ωB97M-V//ωB97X-D3(BJ) gives the reactant complex of the gas-phase protolysis Al(CH3CH(CH3)O)(CH3)2 + CH3OH → Al(CH3O)(CH3)2 + CH3CH(CH3)OH (2S+1 = 1) (remark: not checked against measurements) an enthalpy at 298 K relative to the separated reactants of -83.6 kJ/mol.
DFT-HSE06 gives interstitial H near the Si₃N₄/Si(111) interface (bonded to 2 Si (charge +1) or 1 Si (charge -1), 4.1 Å into Si from interface 2) (remark: one site in one model; its depth differs with its charge; this method missed its lab check; includes rebonding) a vertical level above valence band of Si (charge -1 to 0) of 0.36 eV, a relaxation energy after the vertical transition (charge -1 to 0) of 0.60 eV and a mass-weighted displacement ΔQ between the charge states (0/-1) of 5.2 amu^½ Å.
DFT-HSE06 gives a substitutional Lu impurity at the Hf site complexed with a substitutional Zr impurity at the Hf site in monoclinic hafnia (P2₁/c) (charge 0, spin 1/2, about C1 symmetry, nucleus: O with 2 Hf at 2.11 to 2.21 Å and 1 Lu at 2.25 Å, with the most spin) a net p spin on the atom (in its PAW sphere) of 0.642 electrons.
r2SCAN+rVV10 predicts that the reaction HF(g) → HF(surface, split or whole) on adatom–rest-atom Si(111)(2×2) dosed from the pristine state to 5.9 adsorbed HF per nm² (surface unit cell of 1.53 nm²) (remark: this method missed its lab check on metals; a rebuilt layer, which a real surface needn't reach) has a mean reaction energy (from zero up to this coverage) of -2.80 eV and a mean reaction energy (from 3.9 per nm² up to this coverage) of -2.65 eV.
RPBE predicts that a Ge dangling bond with three Ge back-bonds in the near-interface region of Ge(001) covered by Al₂O₃ (0.7 Å into the Ge from interface 1, the upper (001) face of Ge against Al2O3, total charge 0, reaction: Ge-H + H2O → Ge-OH + H2) (remark: one path at one site in one model; an end point may not be fully relaxed; more than one step, with one saddle converged; the path dips below its start; not checked against measurements) has a forward barrier of 1.10 eV.
r2SCAN-D4//ωB97X-D3(BJ) predicts that the gas-phase reaction between In(CH₃)₃ and atomic O yielding In(CH₂)(CH₃)₂ and OH by abstraction has a reaction enthalpy at 298 K of -33.3 kJ/mol.
HSE06 on r2SCAN geometries gives an In atom (with a share of the trapped electrons; neighbours O at 2.13, 2.14, 2.17 and 2.19 Å; nearest metal In at 2.72 Å; 1.77 Å from the defect) at an O vacancy (charge 0; the missing O was bonded to 3 In; nearest metals In at 1.8 Å, In at 2.0 Å, In at 2.5 Å, Zn at 3.4 Å and Ga at 3.5 Å) in amorphous In-Ga-Zn oxide (In:Ga:Zn = 2:3:1) (remark: such values missed their lab check, which had only other elements; a learned potential made the glass) a quadrupole coupling C_Q of ¹¹⁵In of 284 MHz and a field-gradient asymmetry η of 0.20.
harmonic transition-state theory on r2SCAN+rVV10//rev-vdW-DF2 gives the surface reaction HCl(a) → Cl(a) + H(a) over Si-terminated CoSi₂(111) precovered by Cl at 9.9 per nm² (1.12 nm² surface supercell) (remark: the same calculation in rev-vdW-DF2 missed its lab check on clean surfaces' barriers; the layer has a lower arrangement that the search missed; the surface itself rearranges; counts from the reactant's rearranged layer; may include a further rebuilding of the surface) a log10 of the reaction probability per collision from the gas (300 °C, if the layer doesn't block it) of -10.5.
PBEsol on rescaled r2SCAN geometries predicts that the W_Al-N_i pair in Al (aluminum) (Fm3̄m) (108-site supercell, pair separation 4.29 Å, 1 common host neighbor, N coordinated by 4 Al) (remark: not checked against measurements; the interaction reaches far, so further shells and periodic images may matter; may not be converged with the k-mesh) has a binding energy (positive if they attract) of 0.106 eV.
RPBE on rescaled rev-vdW-DF2 geometries gives Ni-terminated δ-Ni₂Si(100) with Pd substituted for one Ni atom 4.4 Å below the surface (b < a < c setting) (remark: the same calculation in rev-vdW-DF2 missed its lab check on pure metals; the clean slab may be magnetic) a substitution energy (Pd taken from solid Pd, Ni returned to ferromagnetic solid Ni) of 0.04 eV.
r2SCAN+rVV10//rev-vdW-DF2 gives CHC(CH)O/RuAl(110) with mixed Al/Ru termination (remark: the same calculation in rev-vdW-DF2 missed its lab check; the slab's lower magnetic state isn't used) a formation energy (against CH4(g), H2O(g) and H2(g)) of 3.91 eV.
HSE06 on r2SCAN geometries predicts that an O atom (bonded to 1 In, 1 Ga and 2 Zn; 3.27 Å from the defect) at an O vacancy (charge +2; the missing O was bonded to 1 Ga and 2 Zn; nearest metals Zn at 2.1 Å, Ga at 2.1 Å, Zn at 2.9 Å, In at 2.9 Å and Ga at 3.1 Å) in amorphous phase of InGaZnO₄ (3 K/ps quench) (remark: such values missed their lab check; a learned potential made the glass; includes a lasting rearrangement of the glass) has a quadrupole coupling C_Q of ¹⁷O of 3.43 MHz.
r2SCAN+rVV10 predicts that the reaction SiH3Cl(g) → SiH3* + Cl* (dissociative adsorption) at two neighbouring atoms of a step's edge (bare C and bare C) on H-precovered 4H-SiC(0001) surface with bilayer steps, bare only where the reaction needs open sites (surface cell area 2.62 nm²) has a zero-point correction to the adsorption energy before reaction of 0.02 eV and a zero-point correction to the reaction energy (from the separated reactants to the product) of 0.10 eV.
ωB97M-V/C-PCM//B3LYP-D4 predicts that the aqueous cleavage of the Si-Si bond of SiH(SiH3)F-SiH3 (a cluster model of silicon) by NH2O⁻ (3 further explicit waters, etchant at 1 mol/L, an alternative to the lowest path found, associative path) (remark: this method missed its lab check; rough, as a constrained structure stands in for a saddle) has a Gibbs energy barrier at 25 °C (largest rise from the reactants or any minimum reached first) of 56.5 kJ/mol.
LC-ωPBE-D3(BJ)/SMD//B3LYP-D4 gives the cleavage of the Si–Sn bond by aqueous F⁻ in the SiH₂(OH)-SnH₃ cluster model of SiGeSn (1 M etchant, 3 more waters treated explicitly, associative channel) (remark: this method missed its lab check; rough, as its top isn't a saddle) a Gibbs energy barrier at 25 °C (largest rise from the reactants or any minimum reached first) of 42.2 kJ/mol and a log10 of the Eyring rate per bond in s⁻¹ (25 °C, 1 mol/L of etchant) of 5.4.
harmonic transition-state theory on rev-vdW-DF2 gives the reaction Ir(acac)3* → Ir(CH3C(O)CC(CH3)O)(acac)2* + H* on Ir(111) precovered with 3.7 CO per nm² (1.61 nm² cell, acac: acetylacetonate) (remark: this method missed its lab check on clean surfaces' barriers; may be too fast, as any rise to the separated fragments isn't counted) a log10 of the forward rate constant in s⁻¹ (200 °C) of 9.0, a log10 of the forward rate constant in s⁻¹ (300 °C) of 9.8 and a log10 of the forward rate constant in s⁻¹ (400 °C) of 10.3.